amorphous InGaZnO₄ quenched at 270 K/ps, O atom (bonded to 2 Ga and 1 Zn; 3.30 Å from the defect) at an O vacancy (charge +2; the missing O was bonded to 1 Ga and 2 Zn; nearest metals Ga at 2.0 Å, Ga at 3.0 Å, Zn at 3.0 Å, Zn at 3.0 Å and Ga at 3.1 Å) / HSE06 on r2SCAN geometries (remark: such values missed their lab check; a learned potential made the glass; includes a lasting rearrangement of the glass) / nuclear quadrupole coupling constant C_Q of ¹⁷O: 4.15 MHz